- TaTi5C4 (space group P3m1): HSE06 hybrid DFT calculated band gap 0.00 eV
- C10H4O2Se4 (space group P-1): mBEEF calculated band gap 0.98 eV
- NaSbSeTe (space group R3m): B3PW91 calculated band gap 1.73 eV
- Cr3Pt (space group Pm-3m): HSE06 hybrid DFT calculated band gap 0.00 eV
- Cs2InH5 (space group P4/mmm): DSH calculated band gap 3.74 eV
- Zr2MoGe2Si4 (space group C222): mBEEF calculated band gap 0.00 eV
- TaV3O8 (space group R-3): HSE06 hybrid DFT calculated band gap 0.00 eV
- InB7P6As2 (space group P3m1), -1.6% (0001) biaxial strain: HSE06+D3(BJ) calculated band gap 0.00 eV